Computed values

Calculations on Pd4NiCuSn2 (space group Pmmm) with HSE06 hybrid DFT (remark: without LO-TO splitting) yield a highest zone-center phonon of 215 cm⁻¹.